First-principles data

EuPSe3 in P21/c, no. 14; r2SCAN+rVV10; europium site moment 6.87 μB